Calculated properties

compound	space group	functional	remark	volume [Å³/atom]
Zr2TiN2	C2/m	r2SCAN meta-GGA	-	13
Ni2Co20FeMn	Amm2, orthorhombic	DFT (PBEsol)	doubtful	10
In8AuCu3	P422, tetragonal	r2SCAN meta-GGA	-	20
Al2Ag2Se3S	C2, monoclinic	HSE06 hybrid DFT	-	24
Ba3MoO6	R-3	PET-MAD-S 1.6+D3(BJ) (machine-learned potential)	-	18
Au3GaY4	Cm, monoclinic	PET-OMAD-S (machine-learned potential)	-	23
PdFeSb4	P21/c, monoclinic	MACE-MPA-0 (machine-learned potential)	-	22
CdSiPAs	I212121, orthorhombic	DFT (PBEsol)	-	22
V2Ga2O7	C2/m, monoclinic	DFT (PBEsol)	-	12
AlZn3Pt4	Fmmm, orthorhombic	HSE06 hybrid DFT	-	14
Y3Zn2Si4	C2/m	DFT (PBEsol)	-	19
LaAg2Zn2	I4/mmm	r2SCAN+SOC	-	21